N on O's site in amorphous InGaZnO4 of low density (5.24 g/cm³), charge 0, with N bonded to Ga at 1.88 Å, In at 2.17 Å, In at 2.19 Å / DFT-r2SCAN (remark: a learned potential made the glass) / Bader charge of that N: -1.15 e
orthorhombic Au3In [Pmmn], a < b setting / DFT-HSE06 (remark: not checked against measurements) / product ρλ of resistivity and mean free path (constant mean free path, along a): 8.50 ×10⁻¹⁶ Ω m² / product ρλ of resistivity and mean free path (constant mean free path, along b): 9.29 ×10⁻¹⁶ Ω m² / product ρλ of resistivity and mean free path (constant mean free path, along c): 10.7 ×10⁻¹⁶ Ω m² / product ρλ of resistivity and mean free path (constant mean free path, averaged over directions): 9.40 ×10⁻¹⁶ Ω m²
gas-phase dissociation Hf(OMe)4(NHMe2) → Hf(OMe)4 + HNMe2 / PBE0-D3(BJ)//ωB97X-D3(BJ) (remark: not checked against measurements) / bond dissociation energy at 0 K: 0.71 eV
bare Ru(0001), (cyclopentadienyl)trimethoxohafnium adsorbed on a full inhibitor layer of acetylacetone (enol) (bound by Hacac → C5H7O2* + ½ H2; 2.5 per nm²), less one molecule per cell,, 1.57 nm² cell, gas at 10 Pa / transition-state theory on r2SCAN+rVV10 (remark: not checked against measurements; with estimated vibrations) / log10 of the equilibrium fractional coverage by the intact molecule, ignoring reactions (250 °C): -6.5
a-SiO2 surface, OH coverage 4.1 nm⁻², etch step (*O)SiF3 + HF(g) + NH3(g) → *OH + NH3(g) + SiF4(g) (HF breaking the last Si-O back bond, with NH3 as the proton's relay; once the site has reacted with 2 HF), site with one Si atom initially bonded to three F (1.56, 1.57, 1.57 Å) and one O (1.60 Å), 1.45 nm² surface cell / r2SCAN+rVV10 (remark: this method missed its lab check on barriers; one patch of a glass that a learned potential made; one site of one small amorphous model; the surface is metastable, as it has a lower form) / activation barrier (from an intermediate): 0.61 eV / transition-state energy (relative to the separated reactants): -1.09 eV / reverse barrier (from an intermediate): 0.53 eV / overall barrier (largest rise from any state to a later one, desorption included): 1.49 eV
W (110), bare, acetone adsorbed, lateral cell area 1.13 nm², under 10 Pa of gas / transition-state theory on optB88-vdW//r2SCAN+rVV10 (remark: not checked against measurements; the adsorbed molecule has a nearly broken bond) / log10 of the equilibrium fractional coverage by the intact molecule, ignoring reactions (250 °C): 0.0
beta-silicon nitride, Fe at an interstitial site, charge 0, spin 1, about S6 symmetry, nucleus: Si with 4 N at 1.73 to 1.75 Å, 2.77 Å from the atom with the most spin, mean of 6 alike / PBEsol on HSE06 geometries (remark: the isotropic part lacks core polarization) / isotropic ²⁹Si hyperfine coupling a: 2.57 MHz / axial ²⁹Si hyperfine coupling b (A∥ = a + 2b): -0.46 MHz
LuNiSn [Pnma], r2SCAN structure, axes b < a < c / r2SCAN+SOC / ballistic conductance per area (across the (001) plane): 0.338 ×10¹⁵ S/m² / ballistic conductance per area (across the (100) plane): 0.402 ×10¹⁵ S/m² / ballistic conductance per area (across the (010) plane): 0.542 ×10¹⁵ S/m² / ballistic conductance per area (across the (110) plane): 0.501 ×10¹⁵ S/m² / ballistic conductance per area (across the (101) plane): 0.380 ×10¹⁵ S/m² / ballistic conductance per area (across the (011) plane): 0.505 ×10¹⁵ S/m²
cubic CoSi (cobalt monosilicide) [P213], free-standing [110] nanowire (d = 0.42 nm), 8 atoms per unit cell, composition Co4Si4, T = 300 K, transport along the wire axis / DFT-r2SCAN (remark: not checked against measurements; partly reconstructed from the ideal cut; magnetic here, unlike the bulk, perhaps spuriously; gapped, so only thermal carriers conduct and the value is very unsure) / ballistic conductance: 0.0024 G₀ / ballistic conductance per cross-sectional area: 0.0014 ×10¹⁵ S/m² / ratio to the bulk's ballistic conductance per area: 0.0204 / ratio to the bulk's conductivity (at the same constant relaxation time): 0.0231
cyclo[CH2CH2CH2CH2CHCH](ads) → cyclo[CH2CH2CH2CHCHCH](ads) + H(ads) on the Si-terminated (111) surface of C54-TiSi2 / RPBE//rev-vdW-DF2 / energy of the transition state relative to the gas-phase reactant: 1.25 eV
Ti-doped polar orthorhombic HfO2 (Pca2₁) with Ti on 6.25% of cation sites, Hf30Ti2O64 SQS (one configuration), (001) film strained biaxially by -2%, collective polarization reversal with role reversal of polar and spacer layers / r2SCAN+rVV10 (remark: this method missed its lab check; real films switch at far lower fields) / intrinsic coercive field from the path's steepest slope (forward): 20.4 MV/cm / intrinsic coercive field from the path's steepest slope (backward): 20.4 MV/cm
β-gallium oxide, Ga-site P, charge +2, at a 4-fold site of Ga, Cs symmetry, local vibrational mode: the highest of 4 / PBEsol at r2SCAN's lattice (remark: its lab check passed, but had no case like this) / harmonic wavenumber: 982 cm-1
homolytic cleavage of the Bi–O bond in gaseous BiO / B2GP-PLYP-D3(BJ)//ωB97X-D3(BJ) (remark: not checked against measurements) / bond dissociation energy at 0 K: 3.77 eV
an isolated pair of neutral Al and Zr atoms, lowest electronic state found, head-on collision, by centre-of-mass energy / scalar-relativistic MP2 (remark: not checked against measurements) / distance of closest approach (at 1 eV): 2.010 Å / distance of closest approach (at 30 eV): 1.305 Å / distance of closest approach (at 100 eV): 1.015 Å / distance of closest approach (at 300 eV): 0.736 Å / distance of closest approach (at 1000 eV): 0.508 Å / distance of closest approach (at 3000 eV): 0.3344 Å
Si2Cl6 adsorbed on Si(111), with one H on each top Si atom, coverage 0.87 per nm², intact / HSE06-D3//r2SCAN+rVV10 (remark: not checked against measurements) / adsorption energy (negative if bound): -0.49 eV
w-Al0.67Sc0.33N:Y with Y at 8.33% of cation sites, (0001) film, in-plane biaxial strain -3%, a single quasi-random Al28Sc16Y4N48 configuration / r2SCAN+rVV10 (remark: this method missed its lab check) / optical permittivity perpendicular to c: 5.22 / optical permittivity along c: 5.34
scission of surface-bound Rh(CH2CHCH2)(CO) into surface-bound Rh(CH2CHCH2) and CO on Rh(211) / harmonic transition-state theory on RPBE//rev-vdW-DF2 (remark: the saddle is mainly another motion than the bond's breaking) / log10 of the forward rate constant in s⁻¹ (200 °C): 7.6 / log10 of the forward rate constant in s⁻¹ (300 °C): 8.5 / log10 of the forward rate constant in s⁻¹ (400 °C): 9.1 / log10 of the backward rate constant in s⁻¹ (300 °C, per site at unit coverages): 7.2
hydroxyl-covered (0001) face of alpha-Al2O3 bearing 15.3 bridged OH groups per square nanometre, C atom (bonded to 3 H and Al; one of 2 alike) of intact adsorbed AlMe2F, surface concentration Γ = 0.73 nm⁻² / HSE06 ΔSCF on r2SCAN+rVV10 geometries (remark: not checked against measurements) / core-level C 1s binding-energy shift (relative to C bonded to 3 H and Al in gaseous AlMe2F): -2.31 eV
neutral Na atom interacting with a neutral Mg atom in vacuum, zero of energy at infinitely separated atoms, lowest electronic state obtained / scalar-relativistic LDA (remark: not checked against measurements) / interaction energy (0.8 Å apart): 92.62 eV / interaction energy (0.9 Å apart): 56.31 eV / interaction energy (1 Å apart): 35.24 eV / interaction energy (1.1 Å apart): 22.92 eV / interaction energy (1.2 Å apart): 15.59 eV / interaction energy (1.3 Å apart): 11.10 eV
a-In–Ga–Zn–O with cation ratio In:Ga:Zn = 1:3:2, O atom (neighbours Ga at 1.85 Å (which has 4 O), Zn at 1.90 Å (4 O), Ga at 2.09 Å (5 O); 3.48 Å from the defect) at an O vacancy (charge +2; the missing O was bonded to 3 Ga; nearest metals Ga at 1.7 Å, Ga at 1.9 Å, Zn at 3.1 Å, Zn at 3.3 Å and Ga at 3.4 Å) / r2SCAN with half a core hole (remark: such values missed their lab check; a learned potential made the glass; includes a lasting rearrangement of the glass) / shift of the onset of the O K-edge absorption (relative to the same atom without the defect): -0.63 eV / shift of the centroid of the O K-edge absorption (relative to the same atom without the defect): 0.23 eV
gas-phase dissociative electron attachment e⁻ + MoO2(OMe) → MoO(OMe) + O⁻ / r2SCAN-D4//ωB97X-D3(BJ) (remark: not checked against measurements) / thermochemical threshold energy at 0 K: 5.05 eV
wurtzite Al0.67Sc0.33N with 8.33% Ca on the cation sublattice and 8.33% O on the anion sublattice, zero stress, one Al28Sc16Ca4N44O4 special quasirandom structure (SQS), single-domain / DFT (LDA) (remark: not checked against measurements) / piezoelectric constant e33: 2.70 C/m² / piezoelectric constant e31: -0.78 C/m² / piezoelectric constant e15: -0.33 C/m² / piezoelectric constant e31,f of a clamped film: -2.84 C/m²
antipolar orthorhombic (Pbca) ZrO2 with Ge on 3.12% of the cation sites, stress-free, one quasi-random Zr31GeO64 cell / HSE06 on r2SCAN+rVV10 geometries (remark: not checked against measurements) / calculated band gap (counting any defect levels): 5.0 eV
gas-phase dissociative ionization e⁻ + SnCl3(NEt2) → SnCl2(NEt2) + Cl⁺ + 2 e⁻ / ωB97M-V//ωB97X-D3(BJ) (remark: not checked against measurements) / thermochemical threshold energy at 0 K: 16.32 eV
monoclinic HfO2 [P21/c], C on O's site, charge -1, spin 1/2, on the O site with 4 Hf at a mean 2.20 Å, about C1 symmetry, nucleus: Hf with 6 O at 2.05 to 2.29 Å and 1 C at 2.18 Å, 2.18 Å from the atom with the most spin / PBEsol on HSE06 geometries (remark: this charge is never the stable one; the isotropic part lacks core polarization) / isotropic ¹⁷⁷Hf hyperfine coupling a: 33.2 MHz / axial ¹⁷⁷Hf hyperfine coupling b (A∥ = a + 2b): 5.22 MHz
surface reaction CH3I* → CH3* + I* on the Si-terminated PtSi(011) surface (axes b < a < c) / optB88-vdW//rev-vdW-DF2 (remark: not checked against measurements) / reaction energy (each species adsorbed separately): -2.28 eV
the aqueous equilibrium [MoO3(C2H4NO2)(OH)]²⁻ + C2H5NO2 ⇌ [MoO3(C2H4NO2)2]²⁻ + H2O, ligand, in any protonation state: glycinate / ωB97M-V/SMD//B3LYP-D4 with 12 explicit outer waters (remark: not checked against measurements, and ωB97M-V/SMD's mean absolute error on binding constants is 1.8 log units) / log10 of the equilibrium constant at 25 °C: 6.2 / standard Gibbs energy of reaction at 25 °C: -35.6 kJ/mol
gas-phase reaction CH3CH2OH + Si(OH)3(Si(OH)3) → SiH(OH)3 + Si(OH)3(OCH2CH3), second reactant: a molecular model of an oxygen vacancy, which is an Si-Si bond; surface modeled: silica / ωB97X-D3(BJ) / activation entropy at 298 K and 1 bar (from separated reactants, singlet path): -194.9 J/(mol K) / zero-point contribution to the activation enthalpy (from separated reactants, singlet path): 7.5 kJ/mol
V interstitial in a-SiO2, in the 0 charge state, mean over the most stable site of each cell / r2SCAN+rVV10 on r2SCAN geometries (remark: not checked against measurements; a learned potential made the glass) / solution energy (against bulk V): 2.62 eV / solution energy (against a free V atom): -2.29 eV
adsorbed CNC(CH3)NC on Co(0001) / optB88-vdW//rev-vdW-DF2 (remark: the same calculation in rev-vdW-DF2 missed its lab check) / formation energy (against CH4(g), NH3(g) and H2(g)): 5.12 eV
the gas-phase dissociative electron attachment e⁻ + BMe(NEtMe) → B(NEtMe) + CH3⁻ / CCSD(T)//ωB97X-D3(BJ) (remark: not checked against measurements) / thermochemical threshold energy at 0 K: 2.76 eV
H-transfer step from adsorbed C2H5 to the Pt(111) surface, C2H5* → C2H4* + H* / rev-vdW-DF2 (remark: this method missed its lab check) / activation barrier from the adsorbed reactant: 0.61 eV